Calculated properties

formula & space group & system & theory & remark & result \\
\hline
gas-phase oxidative addition Mo(CH2CHCH2)Cp(CO) + SiH2Cl2 → Mo(CH2CHCH2)(SiH2Cl)CpCl(CO) & - & - & ωB97M-V//ωB97X-D3(BJ) & - & quantum tunnelling correction factor at 100 °C from the Eckart model for the highest transition state 1; quantum tunnelling correction factor at 200 °C from the Eckart model for the highest transition state 1; quantum tunnelling correction factor at 300 °C from the Eckart model for the highest transition state 1; quantum tunnelling correction factor at 400 °C from the Eckart model for the highest transition state 1 \\
[VOF(OH)(H$_{2}$O)$_{3}$]⁺(aq) & - & distorted octahedral, singlet & B3LYP-D4/C-PCM with no outer waters & - & bond length r(O-H) at the H bearing the most positive charge 0.973 angstrom; vibrational ZPE 248.7 kJ/mol; coordination number of vanadium 6 \\
neutral Lu atom interacting with a neutral Au atom in vacuum & - & lowest electronic state found, relative to the separate atoms & scalar-relativistic PBE0 & not checked against measurements & interaction energy at a separation of 1 Å 290.2 eV; interaction energy at a separation of 1.1 Å 178.9 eV; interaction energy at a separation of 1.2 Å 112.1 eV; interaction energy at a separation of 1.3 Å 70.96 eV; interaction energy at a separation of 1.4 Å 44.92 eV; interaction energy at a separation of 1.5 Å 28.23 eV \\
surface decomposition of CHNH$_{2}$* to CNH$_{2}$* + H* on the Si termination of tetragonal-phase MoSi$_{2}$(112) & - & - & harmonic transition-state theory on rev-vdW-DF2 & this method missed its lab check on barriers; the surface itself rearranges & log10(k$_{f}$/s⁻¹) at 200 °C 4.7; log10(k$_{f}$/s⁻¹) at 300 °C 6.2; log10(k$_{f}$/s⁻¹) at 400 °C 7.3 \\
neutral Fe atom interacting with a neutral Hf atom in vacuum & - & lowest electronic state found, head-on collision, by centre-of-mass energy & scalar-relativistic PBE0 & not checked against measurements; lacks spin-orbit coupling, which matters here & r$_{min}$ at 1 eV 1.628 angstrom; r$_{min}$ at 3 eV 1.543 angstrom; r$_{min}$ at 10 eV 1.406 angstrom; r$_{min}$ at 30 eV 1.242 angstrom; r$_{min}$ at 100 eV 1.031 angstrom \\
beta-silicon nitride & P6$_{3}$/m & substitutional P on the N site, on the 6h site with 3 Si neighbours at a mean 1.74 Å & r2SCAN with HSE06 band edges & - & zero-phonon line (ZPL) for electron capture at q = +1 4.80 eV; relaxation energy for electron capture in charge state +1 1.24 eV; mean phonon energy ħω for electron capture at q = +1 61 meV; lower bound on the Huang–Rhys factor S for electron capture in charge state +1 20.4; classical ΔE$_{b}$ for nonradiative electron capture at charge +1 2.57 eV; emission linewidth at 300 K for electron capture by the +1 charge state 0.71 eV \\
NiSi2 & Fm-3m & Co on Ni's site & PBEsol + defect scattering theory & not checked against measurements; the real crystal may never be dilute in its defects & residual resistivity increase per at.% of defects, dilute limit 1.11 μΩ cm per at.% \\
amorphous In-Ga-O with In:Ga = 1:1 & - & In atom (bonded to 5 O at 2.07 to 2.23 Å) (the higher in coupling of 2 such), defect-free, quenched sample 3 & HSE06 on r2SCAN geometries & such values missed their lab check, which had only other elements; a learned potential made the glass & ¹¹⁵In quadrupolar coupling constant C_Q 348 MHz \\
CH$_{3}$NCH$_{2}$* → CH$_{3}$NCH* + H* on the Al-terminated Al$_{3}$Ta(110) surface & - & - & optB88-vdW//rev-vdW-DF2 & the same calculation in rev-vdW-DF2 missed its lab check & activation barrier relative to the adsorbed reactant 1.05 eV; saddle-point energy with respect to the gaseous reactant -0.55 eV \\
amorphous SiO$_{2}$ with 4.1 OH/nm² & - & reaction [C4H7O2]* + HfCl4 → Cl* + [C4H7O2]HfCl3 at a full inhibitor layer of butanoic acid (bound by nPrCOOH + OH* → C4H7O2* + H2O; 3.4 per nm²), 1.45 nm² cell, gas at 10 Pa & transition-state theory on ωB97M-V//r2SCAN+rVV10 & not checked against measurements; an unconfirmed saddle; one patch of a glass that a learned potential made; the separated products may be too high; the slab has a lower form; with estimated vibrations & base-10 logarithm of the per-site net rate in s⁻¹ at 150 °C, assuming no competing reactions -5.3; base-10 logarithm of the per-site net rate in s⁻¹ at 250 °C, assuming no competing reactions -2.0; base-10 logarithm of the per-site net rate in s⁻¹ at 350 °C, assuming no competing reactions 0.6 \\
c-C(CH$_{3}$)CH$_{2}$CH$_{2}$CHCH/Rh(211) & - & - & r2SCAN+rVV10//rev-vdW-DF2 & the same calculation in rev-vdW-DF2 missed its lab check; the slab's lower magnetic state isn't used & ΔE$_{form}$ (ref. CH$_{4}$(g) and H$_{2}$(g)) 3.91 eV \\
polar Pca2₁ Hf$_{0.5}$Zr$_{0.5}$O$_{2}$ containing Sc on 6.25% of cation sites together with compensating O-site vacancies on 1.56% of O sites & - & (001) film at -3% biaxial strain, one quasi-random Hf15Zr15Sc2O63 cell, single domain, axis 1 the long one and 3 along the polarization as counted from fluorite & LDA & not checked against measurements & piezoelectric coefficient e$_{31}$ 0.00 C m⁻²; piezoelectric coefficient e$_{32}$ -1.76 C m⁻²; piezoelectric coefficient e$_{15}$ 0.14 C m⁻²; piezoelectric coefficient e$_{24}$ 1.00 C m⁻² \\
180° domain wall on the (21-30) plane in wurtzite AlN & - & an IDB* with a kink every 2½ cells, whose step moves those kinks, at -2% biaxial strain across the polar axis & r2SCAN+rVV10 & - & mean bond distance around Al atoms in the domain interior 1.870 angstrom; average length of the bonds formed by Al at the domain boundary 1.861 angstrom; mean bond length of Al at the moving wall's transition state 1.858 angstrom \\
niobium monosulfide & P-6m2 & - & PBEsol + Boltzmann transport with electron-phonon scattering & the same calculation in r2SCAN missed its lab check & a-axis phonon-limited resistivity at 295 K 19.9 μΩ-cm; phonon-limited electrical resistivity along c at 295 K 11.1 μΩ-cm; 295 K lattice-scattering resistivity ρ$_{ph}$ (harmonic mean over the three principal axes) 15.8 μΩ-cm; λ$_{mfp}$ at 295 K, from ρλ/ρ$_{e}$-ph 4.96 nm \\
SiO on Al-terminated RuAl(100) & - & - & rev-vdW-DF2 & this method missed its lab check on binding energies & ΔG$_{ads}$ (harmonic approximation, 200 °C, 10 Pa) -1.27 eV; ΔG$_{ads}$ (harmonic approximation, 300 °C, 10 Pa) -1.02 eV; ΔG$_{ads}$ (harmonic approximation, 400 °C, 10 Pa) -0.77 eV \\
180° domain wall on the (10-10) plane in wurtzite Al$_{0.870}$Sc$_{0.130}$N & - & the zigzag inversion boundary IDB*, one random arrangement of 216 sites & HSE06 on r2SCAN+rVV10 geometries & not checked against measurements & DW energy 199 mJ/m²; mean domain-wall motion barrier (rigid planar wall, one step) 498 mJ/m² \\